Simulation summary

When the Ga5P2As3(100) surface [Imm2] (film thickness 7.9 Å) is calculated with DFT (LDA) (remark: doubtful: it includes the strain energy of another functional's geometry), the surface energy is 0.9 J m⁻².
When the Sn2STe(11-20) surface [R-3m] (film thickness 4.3 Å) is calculated with PW91 (remark: doubtful: it includes the strain energy of another functional's geometry), the surface energy is 0.1 J m⁻².
Experiment gives Cu (Fm-3m) a mean surface energy of 1.67 J/m² (near melting point). When the Cu(110) surface (film thickness 3.8 Å) is calculated with DFT-PBE, the surface energy is 1.9 J m⁻².
We ran SevenNet-0 (machine-learned potential) on the (001) surface of α-PbO2-type GeO2 [Pbcn] (7.3 Å film) and found that its surface energy is 1.1 J m⁻².